DFT results

NiSi [#62], Li diffusing by the vacancy mechanism, at a Si lattice site with a paired Si vacancy, cell axes ordered b < a < c | RPBE on r2SCAN geometries (remark: not checked against measurements) | solute-vacancy binding energy (positive if they attract): -0.16 eV
O-vacancy defect near the interface of an amorphous HfO2 film on amorphous In3GaZn2O8, d = 6.4 Å from interface 1 into a-In3GaZn2O8, first shell 1 Ga / 2 In / 1 Zn | HISS (remark: one site in one model; a metastable level in HSE06; the glass itself may hold the carrier; not converged with the cell's size; the same calculation in HSE06 missed its lab check) | transition level above valence band of amorphous In3GaZn2O8 (+1/0): 2.44 eV
tetragonal (P42/nmc) Hf0.5Zr0.5O2 with Sc on 6.25% of the cation sites, compensating vacancies on 1.56% of the O sites and uncompensated vacancies on 1.56% of the O sites, stress-free, one quasi-random Hf15Zr15Sc2O62 cell | r2SCAN+rVV10 | effective coordination number of O: 3.4 | mean bond length of O: 2.144 Å
diamond-cubic Ge [Fd-3m], O on Ge's site, net spin 1 μB at charge -1 and 0 μB at charge -2 | DFT (r2SCAN) (remark: it has rearranged away from the named sites; such barriers missed their lab check, and real ones can be far lower) | classical capture barrier from the configuration-coordinate curves (electron capture at charge -1): 0.02 eV | Marcus capture barrier (electron capture at charge -1): 0.02 eV | Marcus capture barrier (hole capture at charge -2): 0.24 eV
amorphous Al2O3 with 7.2 OH per nm², MoO2Cl2 adsorbed on a full inhibitor layer of pyridine (bound by pyridine → pyridine*; 0.9 per nm²), 1.11 nm² cell | r2SCAN+rVV10 (remark: one patch of a glass that a learned potential made; the slab has a lower form) | shortest distance from the molecule's Cl to the surface's H: 2.40 Å | shortest distance from the molecule's O to the surface's Al: 2.35 Å | shortest distance from the molecule's Mo to the surface's O: 2.11 Å | height of the precursor's Mo above the undisturbed layer's top heavy atom: -2.6 Å | net Bader charge of the adsorbed molecule: -0.20 e
initially bare Cu(111), after adsorbing 9.1 F per nm², 0.66 nm² cell | r2SCAN+rVV10 | mean Bader charge (added F bonded to 3 Cu, in an fcc hollow): -0.68 e | mean F-Cu bond length (added F bonded to 3 Cu, in an fcc hollow): 2.028 Å
BaIrGe3 [I4mm] | DFT (r2SCAN) | lattice constant a: 4.562 Å | lattice constant c: 10.237 Å
a-InGaZnO4 obtained at a quenching rate of 270 K ps⁻¹, O atom (bonded to 1 Ga and 2 Zn; 3.45 Å from the defect) at an O vacancy holding one H (charge +1; as H on metal; the missing O was bonded to 1 Ga and 3 Zn; nearest metals Ga at 1.8 Å, Zn at 2.1 Å, Zn at 2.3 Å, Zn at 2.8 Å and Zn at 2.9 Å) | LAK on r2SCAN geometries (remark: such values missed their lab check; a learned potential made the glass) | quadrupole coupling C_Q of ¹⁷O: 3.72 MHz